First-principles data

clean (0001) facet of Co, reaction HfCl4 → HfCl3* + Cl* at a full inhibitor layer of acetylacetone (enol) (bound by Hacac → C5H7O2* + ½ H2; 2.7 per nm²), cell footprint 1.47 nm²; r²SCAN+rVV10 (remark: not checked against measurements; the inhibitors move aside, over an unknown barrier); reaction energy (from the separated reactants to the adsorbed products) -0.70 eV
hydrogen-passivated (2×1) reconstruction of the silicon (001) surface, outside the reaction site, reaction SiH2Cl* + H* → SiH2* + HCl(g) (elimination from an adsorbed fragment; the group's Cl leaves with the other site's H, and its Si atom bonds to that site) at neighbouring atoms of two dimers in one row (Si-SiH2Cl and Si-H), cell cross-section 2.36 nm² parallel to the surface; RPBE//r²SCAN+rVV10 (remark: not checked against measurements); reaction energy (to the separated products) 1.69 eV; reaction energy (to the adsorbed products, before desorption) 1.80 eV; desorption energy of the gaseous product -0.11 eV
CHCHCHCC* dissociation to C2H2* + CHCC* on NbSi2(10-12)-Si; optB88-vdW//rev-vdW-DF2 (remark: not checked against measurements; the surface itself rearranges); reaction energy (each species adsorbed separately) 0.29 eV
the reaction Ti(N(CH3)2)Cl2* → Ti(N(CH3)2)Cl* + Cl* on Al-terminated γ-TiAl(110); r²SCAN+rVV10//rev-vdW-DF2 (remark: this method puts whole depositions too far uphill; the energy of spin polarization is rev-vdW-DF2's; the slab's lower magnetic state isn't used); reaction energy (each species adsorbed separately) 0.53 eV
CH3C(O)CHC(CH2)O* ⟶ CH3C(O)CHCCH2* + O* at the Si-terminated (011) facet of PtSi (lattice constants b < a < c); optB88-vdW//rev-vdW-DF2 (remark: not checked against measurements; the surface itself rearranges); reaction energy (each species adsorbed separately) 0.03 eV
amorphous Si3N4 with surface densities of 4.3 NH2 and 4.3 NH per nm², reaction [C8H17O3P]H* + RuO4 → [C8H17O3P]ORuO2(OH)* at a full inhibitor layer of octylphosphonic acid (bound by OctPO3H2 + NH2* → PC8H18O3* + NH3; 4.3 per nm²), cell footprint 1.16 nm²; HSE06-D3(BJ)//r²SCAN+rVV10 (remark: not checked against measurements; its edge-sharing tetrahedra may be unusually reactive; one patch of a glass that a learned potential made; the slab has a lower form); reaction energy (from the separated reactants to the adsorbed products) -2.27 eV
the reaction MoO2I2* + AlH2* → AlH2I* + MoO2I* on Mo(110); optB88-vdW//rev-vdW-DF2 (remark: this method puts whole depositions too far uphill; a bond is so stretched that an adsorbate may be little more than its pieces); reaction energy (each species adsorbed separately) -0.17 eV
the reaction SiH3SiH* → SiH3* + SiH* on Si-terminated hexagonal MoSi2(10-11); r²SCAN+rVV10//rev-vdW-DF2 (remark: not checked against measurements; the surface itself rearranges); reaction energy (each species adsorbed separately) -0.34 eV
the reaction CH2C(N)NH2* → CH2C(N)NH* + H* on Ni/Si-terminated NiSi(111); optB88-vdW//rev-vdW-DF2 (remark: not checked against measurements); reaction energy (each species adsorbed separately) -0.41 eV
surface reaction NH3(ads) + F(ads) → NH2(ads) + HF(ads) on Si-terminated C49 TiSi2(021) (a < c < b setting); RPBE//rev-vdW-DF2 (remark: not checked against measurements); reaction energy (each species adsorbed separately) 0.34 eV
SiHCH3 dissociation into CH3 and SiH on the Si-terminated (011) surface of IrSi (lattice axes b < a < c); RPBE//rev-vdW-DF2 (remark: not checked against measurements); reaction energy (each species adsorbed separately) -0.10 eV
splitting of AlH(N(CH3)3)* into AlH* and N(CH3)3* on the Al/Rh termination of RhAl(110); r²SCAN+rVV10//rev-vdW-DF2 (remark: this method puts whole depositions too far uphill); reaction energy (each species adsorbed separately) 0.45 eV
amorphous InGaZnO4 surface with an OH density of 6.9 nm⁻², reaction [C4H9S]* + HfCl4 → Cl* + [C4H9S]HfCl3 at a full inhibitor layer of butanethiol (bound by BuSH + OH* → C4H9S* + H2O; 5.2 per nm²), less one molecule per cell,, cell footprint 1.16 nm²; HSE06-D3(BJ)//r²SCAN+rVV10 (remark: not checked against measurements; in the adsorbed product the ligand only bridges to the surface; one patch of a glass that a learned potential made; the slab has a lower form); reaction energy (from the separated reactants to the adsorbed products) -0.83 eV
elementary step SiCl2I* + * → SiCl2* + I* on tetragonal WSi2(112) with Si termination; RPBE//rev-vdW-DF2 (remark: not checked against measurements); reaction energy (each species adsorbed separately) -0.32 eV
bare Cu(111), reaction Mo(NtBu)2(NMe2)2 → Mo(NtBu)2(NMe2)* + NMe2* (Mo(NtBu)2(NMe2)2 = bis(tert-butylimido)bis(dimethylamido)molybdenum), 1.48 nm² cell; RPBE//r²SCAN+rVV10 (remark: not checked against measurements); reaction energy (from the separated reactants to the adsorbed products, with the surface annealed) 1.54 eV
RhCl(PF3)* dissociation into RhCl* and PF3* on Rh(211); r²SCAN+rVV10//rev-vdW-DF2 (remark: this method puts whole depositions too far uphill; the slab's lower magnetic state isn't used); reaction energy (each species adsorbed separately) -0.26 eV
Si(001)-2×1 with H background coverage around the reaction site and one Sn surface atom at the nearest like site not bonded to that site, reaction Cl* + H* → HCl(g) (recombinative desorption) at neighbouring atoms of two dimers in one row (Si-Cl and Si-H), cell cross-section 2.36 nm² parallel to the surface; r²SCAN+rVV10 (remark: not checked against measurements); reaction energy (to the separated products) 3.18 eV
conversion of adsorbed CH3C(CH)C(CH2)CH3 and adsorbed oxygen into adsorbed CH3C(CH)C(CH)CH3 and adsorbed OH on Ru(10-11); rev-vdW-DF2 (remark: not checked against measurements); reaction energy (each species adsorbed separately) 0.03 eV
amorphous SiO2 with 4.1 Si-CH3 per nm², reaction MoOCl4 → MoOCl3* + Cl* (opening one of the surface's Si-O bonds), 1.45 nm² cell; optB88-vdW//r²SCAN+rVV10 (remark: not checked against measurements; may include the release of crowding strain; one patch of a glass that a learned potential made; the slab may have a lower form); reaction energy (from the separated reactants to the adsorbed products) 0.28 eV
SiOCN (amorphous, 11 at% H, model formula Si40O40N18C10H14), reaction Si-C + H2O → Si-OH + H-C of one molecule with one Si-C bond, single representative site, bond length 1.88 Å, nearest neighbors 2 O, 1 N and 1 C for the attacked Si and 2 H and 2 Si for the leaving C, whose other bonds lie at 106°, 106° and 129° to the breaking bond; PBE0-D3(BJ) on r²SCAN+rVV10 geometries (remark: the same calculation in r2SCAN+rVV10 missed its lab check on reaction energies; the glass is a bond-switching model); reaction energy (from the free gas and the empty glass, negative if favourable) 0.10 eV
the reaction Al(C2H5)F* → Al(C2H5)* + F* on Al-terminated Al3Ti(110); rev-vdW-DF2 (remark: this method puts whole depositions too far uphill); reaction energy (each species adsorbed separately) 0.45 eV
the reaction PF2* → PF* + F* on Si-terminated CoSi2(111); r²SCAN+rVV10//rev-vdW-DF2 (remark: not checked against measurements); reaction energy (each species adsorbed separately) -0.57 eV
hydrogenated amorphous silicon carbonitride (a-SiCN:H, 39 at.% H, Si36N22C28H54 cell), reaction Si-H + H2S → Si-SH + H2 of one molecule with one Si-H bond, for cleavage of one typical Si–H bond of length 1.5 Å, Si center bound to 1 H, 1 N and 2 C, departing H bound to 1 Si; r²SCAN on r²SCAN+rVV10 geometries (remark: the same calculation in r2SCAN+rVV10 missed its lab check on reaction energies; the glass is a bond-switching model); reaction energy (from the free gas and the empty glass, with the by-product removed to the gas, negative if favourable) -0.41 eV
otherwise H-terminated 4H-SiC(0001) with bilayer steps, reaction Al(CH3)3(g) → Al(CH3)2* + CH3* (dissociative adsorption; Al(CH3)2 goes to the C atom and CH3 to the Si atom) at an atom of a step's edge and a top atom bonded to it (bare C and bare Si), cell cross-section 2.62 nm² parallel to the surface; rev-vdW-DF2//r²SCAN+rVV10 (remark: not checked against measurements); reaction energy (from the separated reactants to the product) -3.27 eV